First-principles data

* KCu₃O₂ (R-3m): DFT-PBEsol lowest ω_opt(Γ) (< 0 if imaginary) 71.29 cm^-1, average electronic part of the relative permittivity 5.229, long-wavelength index of refraction (isotropic average) 2.287
* antimony trisulfide, two-dimensional crystal: DFT-PBE lowest ω_opt(Γ) (< 0 if imaginary) 50.31 cm^-1